Computed values

ordered CaZn2STe0.5Se1.5 [C2, monoclinic]
functional: r2SCAN
energy of formation: -1.17 eV per atom

ordered Ga0.4Al0.6P0.8As0.2 [Imm2, orthorhombic]
functional: PBEsol
energy of formation: -0.48 eV per atom

ZrTi2Si6 [C222]
functional: r2SCAN
energy of formation: -0.48 eV per atom

BaCu2Si [R-3m, rhombohedral]
functional: HSE06
energy of formation: -0.28 eV per atom

KAlTe2 [I4/mcm, tetragonal]
functional: SG4
energy of formation: -0.70 eV per atom

Co2WAl [P4/mmm]
functional: PBEsol
energy of formation: -0.30 eV per atom

MgCu2SiTe4 [I-42m, tetragonal]
functional: r2SCAN
energy of formation: -0.34 eV per atom

lanthanum scandate (LaScO3) [R3c, rhombohedral]
functional: SOGGA
energy of formation: -3.55 eV per atom

Ga3AlNAs3 [Pmm2]
functional: PBEsol
energy of formation: -0.21 eV per atom

Hf5Ta3V4 [I4mm]
functional: MS0
energy of formation: 0.12 eV per atom

Cu2ZnSnSeSTe2 [Cm, monoclinic]
functional: r2SCAN+D3(BJ)-ATM
energy of formation: -0.36 eV per atom

GePTe3 [R-3]
functional: rVV10
energy of formation: 0.10 eV per atom

TiNbRuAl5 [P4/mmm, tetragonal]
functional: PET-OMat-S (machine-learned potential)
energy of formation: -0.34 eV per atom

ordered Ca2AsCl0.5Br0.5 [P2/m, monoclinic]
functional: r2SCAN
energy of formation: -1.88 eV per atom

Zr3Ti6CN2 [C2/m, monoclinic]
functional: SCAN+rVV10
energy of formation: -0.96 eV per atom

YTi2AlC [P4/mmm, tetragonal]
functional: PET-OMAD-S (machine-learned potential)
energy of formation: -0.45 eV per atom

Ca4CdTe5 [I4/mmm, tetragonal]
functional: PET-OMAD-S (machine-learned potential)
energy of formation: -1.36 eV per atom

Sn2GeSe6 [R-3]
functional: r2SCAN+rVV10
remark: doubtful: it includes the strain energy of another functional's geometry
energy of formation: -0.35 eV per atom

ordered Fr2Se0.5S2.5 [Cm, monoclinic]
functional: PBEsol
energy of formation: -0.80 eV per atom

Ni3Cu2Pt [C2/m, monoclinic]
functional: r2SCAN
energy of formation: -0.01 eV per atom

NiGeN2 [P63/mmc]
functional: PBEsol
energy of formation: 0.43 eV per atom

Pd2Cd5Ag [Cmmm]
functional: PET-OMat-S (machine-learned potential)
remark: doubtful: it relaxed to a cell whose proportions differ from the given one's by over 8%
energy of formation: -0.22 eV per atom

Li5PS [P4/mmm, tetragonal]
functional: PBEsol+D3
energy of formation: -1.04 eV per atom

Cs2ThBr2Cl3I [Fmm2, orthorhombic]
functional: r2SCAN
energy of formation: -2.28 eV per atom